First-principles data

Crystal; Symmetry; Case; Functional; Remark; Result
ordered ReSe1.5Te0.5; Pmn21, #31; -; DFT-PBEsol; -; electronic density of states near the Fermi level (within about 0.4 eV) 0.743 states/eV per atom
WMoTe4; P-6m2; -0.75% biaxial strain in the (0001) plane; DFT (LDA); -; harmonic mean of the directional hole effective masses 0.554 mₑ
LiO8; C2/m, #12; -; PBE+D3(BJ); -; longest center-to-vertex distance in the O coordination polyhedron 1.258 Å
In3GaO6; R3; +1.6% biaxial strain in the (10-10) plane, other dimensions held; DFT-PBEsol; doubtful; harmonic mean of the directional hole effective masses 1.565 mₑ
niobium (Nb); -; under biaxial strain of -1.5% in the (001) plane; WC; -; "electronic density of states near the Fermi level (within about 0.2 eV) 1.450 states/eV per atom; average v_F 5.775 10⁵ m/s"
In2NCl; Pmn21, #31; -; DFT (LDA); -; heat of formation -0.4 eV atom⁻¹
HfTiGe2; Pmma; -; DFT-PBE; -; cell volume per atom 18 A^3/atom
Ag2In2SeTe3; C2, #5; +2.4% biaxial (001) strain at constant perpendicular cell length; PET-MAD-S 1.6+D3(BJ) (machine-learned potential); -; "strain energy E_s 10.48 meV per atom; average in-plane normal stress (+ tensile, − compressive) 2.098 GPa"